Calculations on the (11-20) surface of CoCuGa3 (P3m1) (8.2 Å film) with PBE yield a mean density of states in a window of roughly ±0.2 eV centred on EF of 0.478 states/eV per atom. Calculations on rock-salt scandium monosulfide (Fm-3m, No. 225) with PBEsol yield a mean density of states in a window of roughly ±0.2 eV centred on EF of 0.504 states/eV per atom and a Fermi velocity averaged over the Fermi surface of 7.539 10⁵ m/s. Calculations on the Al2CoCu(100) surface (Pmn2_1, No. 31) (8.3 Å thin film) with PBE yield a mean density of states in a window of roughly ±0.2 eV centred on EF of 0.392 states/eV per atom. Calculations on the Hf3N4Zr(100) surface (Imm2, No. 44) (4.8 Å thin film) with PBE yield a mean density of states in a window of roughly ±0.2 eV centred on EF of 0.658 states/eV per atom. With PBE, we obtain for a film, in (11-20) orientation, of CrNiTe2 (~8 Å thick, outermost Te replaced by Se) a mean density of states in a window of roughly ±0.2 eV centred on EF of 0.722 states/eV per atom, a spin polarisation in the vicinity of the Fermi level of 35.03 % and a maximum atom-resolved spin moment of 3.136 Bohr magnetons. With MS2, we obtain for the Cu3Au-type Au3Li(111) surface (6.9 Å thin film) (remark: doubtful) a mean density of states in a window of roughly ±0.2 eV centred on EF of 0.383 states/eV per atom. With PBEsol, we obtain for the (010) surface of Nb4CN (P21/m) (6.2 Å film) a mean density of states in a window of roughly ±0.2 eV centred on EF of 0.878 states/eV per atom. With PBE, we obtain for the C2TiW(11-20) surface (R-3m, No. 166) (6.1 Å thin film) a mean density of states in a window of roughly ±0.2 eV centred on EF of 0.435 states/eV per atom. Calculations on the AuSn3(110) surface (P4/mmm, No. 123) (6.3 Å thin film) with LDA (remark: doubtful) yield a mean density of states in a window of roughly ±0.2 eV centred on EF of 0.589 states/eV per atom. Calculations on the C2VZr(10-10) surface (R-3m, No. 166) (3.6 Å thin film) with PBEsol yield a mean density of states in a window of roughly ±0.2 eV centred on EF of 0.398 states/eV per atom. With LDA, we obtain for Au4Pd (C2/m, No. 12) a mean density of states in a window of roughly ±0.2 eV centred on EF of 0.330 states/eV per atom. With PBEsol, we obtain for a film, in (100) orientation, of PtZnZr4 (thickness ≈ 11 Å, indexed as {001} in the underlying tetragonal cell, Ta substituted for the outermost Zr) a mean density of states in a window of roughly ±0.2 eV centred on EF of 1.228 states/eV per atom. Calculations on the (100) surface of RuIrO4 (P-421m) (4.5 Å film) with r2SCAN yield a mean density of states in a window of roughly ±0.2 eV centred on EF of 0.786 states/eV per atom. With PBEsol, we obtain for the MnP-type palladium monosilicide(010) surface (8.7 Å thin film) a mean density of states in a window of roughly ±0.2 eV centred on EF of 0.413 states/eV per atom. Calculations on C11b Ni2Ta with PBEsol yield a mean density of states in a window of roughly ±0.2 eV centred on EF of 0.441 states/eV per atom and a Fermi velocity averaged over the Fermi surface of 4.173 10⁵ m/s. Calculations on the (110) surface of TiTaC2 (P4/mmm) (4.4 Å film) with PBEsol yield a mean density of states in a window of roughly ±0.2 eV centred on EF of 0.362 states/eV per atom. With PBEsol, we obtain for the CrMoSi2(001) surface (P2_1, No. 4) (9.4 Å thin film) a mean density of states in a window of roughly ±0.2 eV centred on EF of 0.777 states/eV per atom. Calculations on the AgTaW3(010) surface (Cm, No. 8) (9.1 Å thin film) with PBE yield a mean density of states in a window of roughly ±0.2 eV centred on EF of 0.840 states/eV per atom. Calculations on the CMoTi(11-20) surface (P3m1, No. 156) (7.5 Å thin film) with PBE yield a mean density of states in a window of roughly ±0.2 eV centred on EF of 0.755 states/eV per atom. Calculations on a film, in (10-10) orientation, of tantalum nitride (TaN) (~8 Å thick, outermost Ta replaced by V) with PBE yield a mean density of states in a window of roughly ±0.2 eV centred on EF of 0.617 states/eV per atom, a spin polarisation in the vicinity of the Fermi level of 51.86 % and a maximum atom-resolved spin moment of 1.203 Bohr magnetons. Calculations on the Ga4Ti2Y(101) surface (I4/mmm, No. 139) (8.3 Å thin film) with LDA yield a mean density of states in a window of roughly ±0.2 eV centred on EF of 0.781 states/eV per atom. Calculations on the Co2Cu2Ni(001) surface (Immm, No. 71) (18.6 Å thin film) with r2SCAN yield a mean density of states in a window of roughly ±0.2 eV centred on EF of 0.820 states/eV per atom, a spin polarisation in the vicinity of the Fermi level of -61.37 % and a maximum atom-resolved spin moment of 2.048 Bohr magnetons. Calculations on the fcc ruthenium(111) surface (19.8 Å thin film) with PBEsol yield a mean density of states in a window of roughly ±0.2 eV centred on EF of 1.222 states/eV per atom. With PBEsol, we obtain for Fe2P-type GePt2 a mean density of states in a window of roughly ±0.2 eV centred on EF of 0.202 states/eV per atom. With PBE, we obtain for the antifluorite diiridium phosphide(111) surface (12.9 Å thin film) a mean density of states in a window of roughly ±0.2 eV centred on EF of 0.402 states/eV per atom. With PBEsol, we obtain for the MoP2Zr(11-20) surface (P-6m2, No. 187) (8.2 Å thin film) a mean density of states in a window of roughly ±0.2 eV centred on EF of 0.660 states/eV per atom. With LDA (VWN), we obtain for CdI2-type FeBr2 (P-3m1) a mean density of states in a window of roughly ±0.2 eV centred on EF of 1.016 states/eV per atom, a Fermi velocity averaged over the Fermi surface of 1.095 10⁵ m/s, a spin polarisation in the vicinity of the Fermi level of -100 % and a maximum atom-resolved spin moment of 3.451 Bohr magnetons. As measured, it has an ordered moment of 4.2 μB (for Fe, 4.2 K). Calculations on the PdPtSi2(001) surface (P2_1/m, No. 11) (12.1 Å thin film) with PBE yield a mean density of states in a window of roughly ±0.2 eV centred on EF of 0.406 states/eV per atom. Calculations on the CoFe2Rh(110) surface (Fm-3m, No. 225) (8.2 Å thin film) with PBEsol yield a mean density of states in a window of roughly ±0.2 eV centred on EF of 0.769 states/eV per atom, a spin polarisation in the vicinity of the Fermi level of -51.98 % and a maximum atom-resolved spin moment of 3.009 Bohr magnetons. Calculations on the Co2HgTi(110) surface (Fm-3m, No. 225) (8.6 Å thin film) with r2SCAN yield a mean density of states in a window of roughly ±0.2 eV centred on EF of 0.896 states/eV per atom. With PBE, we obtain for the Ga3Pt2(0001) surface (P-3m1, No. 164) (10.4 Å thin film) (remark: doubtful) a mean density of states in a window of roughly ±0.2 eV centred on EF of 0.242 states/eV per atom. With PBEsol, we obtain for the (10-11) surface of Al3Ni2 (R-3m) (4.7 Å film) a mean density of states in a window of roughly ±0.2 eV centred on EF of 0.584 states/eV per atom.